TiMoW2Si5 (Cm) was studied in LAK (remark: doubtful: the average over energy may be far from the value at the Fermi level itself, and can even change the other way), where its N(E) within ~0.2 eV of E_F equals 0.106 states/eV per atom.
Within DFT-PBE, SnSi4C3Ge2 (R3m) (at 1.5 gigapascals) is found to have a N(E) within ~0.2 eV of E_F of 0.151 states/eV per atom.
orthorhombic nickel monosilicide (Pnma) (at 3 gigapascals) was studied in DFT (r2SCAN), where its N(E) within ~0.2 eV of E_F equals 0.253 states/eV per atom and its temperature of fusion (T_fus) equals 1310 K. Experimentally, NiSi (Pnma) at ambient pressure has a melting point of 992 °C (congruent).
Within DFT (r2SCAN), BeGeCTe (I212121) (-2.4% uniaxial strain along [100]) is found to have a N(E) within ~0.2 eV of E_F of 0.098 states/eV per atom, an E_strained − E_unstrained of 3.131 meV per atom and a uniaxial stress σ (positive in tension) of -2.335 GPa.
Pt6GeSi2 (P-62m) (+1% (0001) biaxial strain) was studied in PW91, where its N(E) within ~0.2 eV of E_F equals 0.212 states/eV per atom.
Ni3CoGeSi3 (Pm) was studied in DFT-PBEsol, where its N(E) within ~0.2 eV of E_F equals 0.267 states/eV per atom.
Within DFT-PBE, Ti3ScN4 (Pm-3m) is found to have a N(E) within ~0.2 eV of E_F of 0.390 states/eV per atom.
Within DFT-PBE, ReMoS2Se2 (P-6m2) (under biaxial strain of +1% in the (0001) plane, other dimensions fixed) is found to have a N(E) within ~0.2 eV of E_F of 0.560 states/eV per atom.
Within revTPSS, MgSn3 (Cmmm) (on the lattice of MgIn3) (remark: doubtful: the k-mesh, or the interpolation on it, may be too coarse) is found to have a N(E) within ~0.2 eV of E_F of 0.525 states/eV per atom and a mean Fermi speed of 8.904 10⁵ m/s.
GeGaSbS4 (I-4m2) was studied in DFT-PBE, where its N(E) within ~0.2 eV of E_F equals 0.195 states/eV per atom.
CuBaP (P6_3/mmc) was studied in DFT (r2SCAN), where its N(E) within ~0.2 eV of E_F equals 0.166 states/eV per atom.
Ga3In2N3As2 (R3m) was studied in DFT (LDA), where its N(E) within ~0.2 eV of E_F equals 0.181 states/eV per atom.
MAX-phase Ti2CGe (under uniaxial strain of +3% in the [0001] direction, other dimensions fixed) was studied in LAK (remark: doubtful), where its N(E) within ~0.2 eV of E_F equals 0.399 states/eV per atom.
Within DFT-PBE, HfRuN2 (P-6m2) is found to have a N(E) within ~0.2 eV of E_F of 1.123 states/eV per atom and a mean Fermi speed of 2.001 10⁵ m/s.
Within DFT (r2SCAN), TiSi2NbC4 (P3m1) (-2.4% (0001) biaxial strain) is found to have a N(E) within ~0.2 eV of E_F of 0.292 states/eV per atom.
NbTiZrN3 (Imm2) (under uniaxial strain of -2.25% in the [100] direction, other dimensions fixed) was studied in DFT (LDA), where its N(E) within ~0.2 eV of E_F equals 0.404 states/eV per atom.
TaWSe2Te2 (P3m1) was studied in DFT-PBE, where its N(E) within ~0.2 eV of E_F equals 0.541 states/eV per atom.
IrMnCaP2 (I-4m2) (keeping the CaMnCoP2 lattice) was studied in AM05, where its N(E) within ~0.2 eV of E_F equals 0.570 states/eV per atom.
Within rev-vdW-DF2, GeGa2S4 (R-3m) (at 8 gigapascals) is found to have a N(E) within ~0.2 eV of E_F of 0.163 states/eV per atom.
Within DFT (r2SCAN), MoSnSe4 (P-6m2) (+1.5% (0001) biaxial strain) is found to have a N(E) within ~0.2 eV of E_F of 0.209 states/eV per atom.
indium(I) oxide (Pn-3m) was studied in DFT-PBE, where its N(E) within ~0.2 eV of E_F equals 0.578 states/eV per atom.
Within DFT-PBEsol, MnP-type iron monophosphide (remark: doubtful) is found to have a N(E) within ~0.2 eV of E_F of 0.267 states/eV per atom.
CaSn2ZnSe4 (P4mm) (at 1 GPa) was studied in WC, where its N(E) within ~0.2 eV of E_F equals 0.212 states/eV per atom.
SnVAs2Cl2 (P2/m) (at 2 gigapascals) was studied in DFT (LDA), where its N(E) within ~0.2 eV of E_F equals 0.568 states/eV per atom, its spin polarization P close to the Fermi level equals 26.66 % and its maximum spin magnetic moment on a single atom equals 0.434 Bohr magnetons.
Within revTPSS, Bi2GaZnHg (P2/m) is found to have a N(E) within ~0.2 eV of E_F of 0.439 states/eV per atom.
Within DFT-PBE, Ni2GeSi (P2_1/m) is found to have a N(E) within ~0.2 eV of E_F of 0.288 states/eV per atom.
Within revTPSS, VWS2Se2 (P3m1) is found to have a N(E) within ~0.2 eV of E_F of 0.237 states/eV per atom, a spin polarization P close to the Fermi level of -44.90 % and a maximum spin magnetic moment on a single atom of 0.811 Bohr magnetons.
Al3Ga (C2/m) (+3% (001) biaxial strain) was studied in rev-vdW-DF2, where its N(E) within ~0.2 eV of E_F equals 0.401 states/eV per atom.
TaTiGe2Si2 (F222) was studied in r2SCAN+rVV10, where its N(E) within ~0.2 eV of E_F equals 0.274 states/eV per atom.
NbTaN2 (Imm2) (under uniaxial strain of +3% in the [001] direction, other dimensions fixed) was studied in SCAN (remark: doubtful), where its N(E) within ~0.2 eV of E_F equals 0.045 states/eV per atom.
Within DFT (LDA), Au4NCl (I-4m2) (at 4 GPa) is found to have a N(E) within ~0.2 eV of E_F of 0.197 states/eV per atom.
B2 FeCo (-3% (001) biaxial strain) was studied in DFT-PBE, where its N(E) within ~0.2 eV of E_F equals 0.752 states/eV per atom, its mean Fermi speed equals 3.709 10⁵ m/s, its spin polarization P close to the Fermi level equals -61.41 % and its maximum spin magnetic moment on a single atom equals 2.676 Bohr magnetons. As measured, unstrained FeCo (CuZn type, Pm-3m) has an ordered moment of 3 μB (for Fe, ordered state).